First-principles data

Measurements on AgInS2 (I-42d) find a band gap of 1.9 eV (chalcopyrite). According to r²SCANh, chalcopyrite AgInS2 (I-42d, #122) has a calculated widest gap in the density of states around EF of 1.428 eV and a calculated energy gap between occupied and unoccupied states of 1.428 eV.

At the r²SCAN+rVV10 level, a Sn-for-P substitution (Sn_P) in KPZn (P6_3/mmc, #194) (1 in 8) (remark: doubtful: the moment doesn't fit the electron count, so bands are partly filled on this k-mesh) shows a calculated widest gap in the density of states around EF of 0.444 eV and a calculated energy gap between occupied and unoccupied states of 0.000 eV.

According to r²SCAN+SOC, the (010) surface plane of AgAuS2 (C2/m, #12) (3.6 Å film) (remark: doubtful: it includes the strain energy of another functional's geometry) has a γ_surf of 0.59 J m⁻².

According to PET-MAD-S 1.6 (machine-learned potential), a neutral native Sc interstitial (Sc_i) in HfMgSc14 (P4/mmm, #123) (32-atom cell, from the pure elements) (remark: doubtful) has a defect formation enthalpy ΔHf of 2.37 eV.